Simulation summary

Crystal, System, Functional, Remark, Result
free sheet of graphene, "one impact of a neutral 25 eV Ar atom, incident along the surface normal, impact point 0.1 Å from the centre of the widest gap among the topmost atoms, path 1.32 Å from one top C and 1.36 Å from another top C, substrate at 0 K", r2SCAN molecular dynamics, "one trajectory, not a mean", kinetic energy of the remaining atoms at the end of the simulation (147 fs) 12.36 eV; final potential energy gain after 147 fs 9.31 eV; heat carried away to the surrounding material via damping during the entire 147 fs simulation 1.62 eV
clean Mo(110) surface, "one impact of a neutral 5 eV Cl atom, incidence along the surface normal, lateral distance 0.87 Å to an Mo atom at the top and 0.84 Å to an Mo atom 2.1 Å below the top, slab temperature 0 K", r2SCAN molecular dynamics, "one trajectory, not a mean", kinetic energy of the remaining atoms at the end of the simulation (640 fs) 2.18 eV; final potential energy gain after 640 fs -1.66 eV; heat carried away to the surrounding material via damping during the entire 640 fs simulation 4.41 eV
"hydroxylated monoclinic HfO2(-111), with 2.3 terminal OH and 2.3 bridging OH per nm², after adding 3.1 HF per nm²", "one impact of a neutral 25 eV Ar atom, incident along the normal, on a line that passes 0.31 Å from Hf 2.1 Å below the top and 1.68 Å from O 1.6 Å below the top, slab at 0 K", r2SCAN molecular dynamics, "one trajectory, not a mean", kinetic energy of the remaining atoms at the end of the simulation (325 fs) 4.96 eV; final potential energy gain after 325 fs 5.47 eV; heat carried away to the surrounding material via damping during the entire 325 fs simulation 3.10 eV
OCH₃-functionalized α-cristobalite SiO₂(101) at 4.9 nm⁻², "one impact of a neutral 50 eV Ar atom, incident along the normal, on a line that passes 2.00 Å from H 1.9 Å above the top and 1.51 Å from H 0.6 Å above the top, slab at 0 K", r2SCAN molecular dynamics, "the slab is thin for this impact; one trajectory, not a mean", kinetic energy of the remaining atoms at the end of the simulation (279 fs) 5.50 eV; final potential energy gain after 279 fs 8.56 eV; heat carried away to the surrounding material via damping during the entire 279 fs simulation 36.04 eV
"Si(100)-(2×1) bearing one H on each dimer atom, 3.4 per nm² of these then exchanged for F", "one impact of a neutral 25 eV Ar atom, perpendicular incidence, path 1.44 Å from F lying 1.5 Å above the top and 1.75 Å from Si lying at the top itself, slab temperature 0 K", r2SCAN molecular dynamics, "one trajectory, not a mean", kinetic energy of the remaining atoms at the end of the simulation (339 fs) 6.48 eV; final potential energy gain after 339 fs 8.80 eV; heat carried away to the surrounding material via damping during the entire 339 fs simulation 5.35 eV
"GaN(0001), with three Cl for every four top Ga atoms", "one impact of a neutral 15 eV Ar atom, incident along the normal, aimed at a point 0.1 Å from the highest Ga atom, on a line that passes 1.78 Å from Cl 1.8 Å above the top and 1.85 Å from Cl 1.8 Å above the top, slab at 0 K", r2SCAN molecular dynamics, "one trajectory, not a mean", kinetic energy of the remaining atoms at the end of the simulation (415 fs) 3.90 eV; final potential energy gain after 415 fs 5.60 eV; heat carried away to the surrounding material via damping during the entire 415 fs simulation 4.28 eV
rearranged amorphous Al₂O₃ with F, "one impact of a neutral 15 eV Ar atom, perpendicular incidence, target point 0.1 Å from the highest Al, line 0.84 Å from F lying 1.3 Å above the top and 0.10 Å from Al lying at the top, substrate at 0 K", r2SCAN molecular dynamics, "one trajectory, not a mean; a learned potential made the glass", kinetic energy of the remaining atoms at the end of the simulation (267 fs) 4.87 eV; final potential energy gain after 267 fs 6.04 eV; heat carried away to the surrounding material via damping during the entire 267 fs simulation 3.42 eV
bare (100)-oriented TiN surface, "one impact of a neutral 5 eV H atom, normal incidence, impact line 1.08 Å from a top N atom and 1.12 Å from a Ti atom 0.2 Å below the top, slab at 0 K", r2SCAN molecular dynamics, "the total energy wasn't well conserved; the error in the total energy is over a tenth of the energy lost; one trajectory, not a mean; leaves out the loss to the electrons, which may be larger", kinetic energy of the remaining atoms at the end of the simulation (91 fs) 0.72 eV; final potential energy gain after 91 fs 0.58 eV; heat carried away to the surrounding material via damping during the entire 91 fs simulation 0.04 eV
bare W(100), "one impact of a neutral 25 eV He atom, incident along the normal, on a line that passes 1.21 Å from W at the top and 1.58 Å from W at the top, slab at 0 K", r2SCAN molecular dynamics, "the slab is thin for this impact; one trajectory, not a mean", kinetic energy of the remaining atoms at the end of the simulation (341 fs) 6.84 eV; final potential energy gain after 341 fs 12.37 eV; heat carried away to the surrounding material via damping during the entire 341 fs simulation 6.09 eV